Ta3CuPd (Fmm2) by LDA (remark: doubtful: it includes the strain energy of another functional's geometry) -> mixing enthalpy with respect to I4/mmm Ta3Pd2 and I4/mmm Ta3Cu2 -22.82 meV per atom